Calculated properties

| compound | system | theory | remark | desorption rate constant at 200 °C, log10(k/s⁻¹) | desorption rate constant at 300 °C, log10(k/s⁻¹) | desorption rate constant at 400 °C, log10(k/s⁻¹) |
|---|---|---|---|---|---|---|
| Al(N(CH3)2)3 adsorbed on the Al-terminated NiAl(100) surface | - | detailed balance with unit sticking on rev-vdW-DF2 | this method missed its lab check on binding energies | -16.4 | -10.2 | -5.9 |
| Al(CH3CH(CH2)CH3)2F surface species on the Al-terminated (10-11) facet of Ni2Al3 | - | detailed balance with unit sticking on r2SCAN+rVV10//rev-vdW-DF2 | the same calculation in rev-vdW-DF2 missed its lab check on binding energies | -5.4 | -1.2 | 1.8 |
| Al(Me-amd)Cl2 adsorbed on Al/Cu-terminated θ-CuAl2(101) | Me-amd: N,N'-dimethylacetamidinate | detailed balance with unit sticking on rev-vdW-DF2 | this method missed its lab check on binding energies; some starts fell apart, so it may be short-lived | 3.6 | 6.3 | 8.1 |
| ZrBr3 adsorbate on D0₂₃-type ZrAl3(110), Al termination | - | detailed balance with unit sticking on rev-vdW-DF2 | this method missed its lab check on binding energies | -14.2 | -8.7 | -4.8 |
| CH3CH2CCH adsorbed on Co/Si-terminated CoSi2(110) | - | detailed balance with unit sticking on r2SCAN+rVV10//rev-vdW-DF2 | the same calculation in rev-vdW-DF2 missed its lab check on binding energies | -12.4 | -7.1 | -3.3 |
| Al(dmap)I2 adsorbed on Al/Cu-terminated η2-CuAl(001) (axes b < c < a) | dmap: 1-dimethylamino-2-propoxide | detailed balance with unit sticking on optB88-vdW//rev-vdW-DF2 | the same calculation in rev-vdW-DF2 missed its lab check on binding energies; some starts fell apart, so it may be short-lived | -7.5 | -2.9 | 0.3 |